Task: estimate the r²SCAN with HSE06 band edges result for a Lu3Si5 contact to Si(111).
Answer: electron barrier 0.149 eV and hole barrier 0.970 eV

Q: What does r²SCAN+rVV10 give for the In(101) [I4/mmm]/CuInSe2(101) [I-42d] interface?
A: The shortest distance across is 2.77 Å and the interface dipole is -0.906 eV.